DFT (PBEsol) predicts that Br3 Cd2 Cl3 Cs2 (space group R-3m, no. 166) (periodic 1/1 multilayer) has a bulk modulus of 32 GPa.
MACE-MPA-0 (machine-learned potential) predicts that Al1 Cu2 In1 O4 (space group P3m1, no. 156) (periodic 1/1 multilayer) has a bulk modulus of 112 GPa.
PET-OMAD-S (machine-learned potential) gives Ca1 Ir4 Zr1 (space group Pmma, no. 51) (periodic 2/2 multilayer) a bulk modulus of 204 GPa.